With CHGNet 0.3.0 (machine-learned potential), we obtain for cubic Al$_3$GaN$_4$ in P$\bar{4}$3m a mean atomic volume of 10.9 Å^3/atom.
With r2SCAN meta-GGA, we obtain for the (100) surface of Ti3Pt2NiGe3 in I-4m2 (4.1 Å film) a calculated energy band gap of 0.00 eV.
Calculations on rhombohedral GeSb$_2$STe$_3$ in R3m with HSE06 hybrid DFT (remark: doubtful: the step to a band edge, which was taken from another method's bands, may not hold here) yield a calculated smallest valence-to-conduction band gap at the same k-point of 0.532 eV.
With PET-OMAD-S (machine-learned potential), we obtain for a boron substitutional on carbon (B$_\text{C}$) (next to 4 Nb and 2 Ta) in tetragonal Ta$_2$NbC$_3$ in I4/mmm (1 in 15) a substitution energy of 0.08 eV.